Calculations on Nb incorporated on the Si sublattice in 3C-carborundum [F4̄3m, #216] (in its lowest form at each charge) with r²SCAN (remark: not checked against measurements) yield a defect relaxation volume in charge state +1 at EF = E_VBM of 7.4 Å3, a V_rel (q = +1, EF = CBM) of 7.0 Å3, a change in formation energy per unit tensile biaxial strain in the (001) plane for charge state +1 with the Fermi level at the valence band maximum of -142 meV/% and a strain sensitivity of the charged-state formation energy at the VBM, q = +1, uniaxial tensile stress along [110], signed per unit tensile strain of -75 meV/%.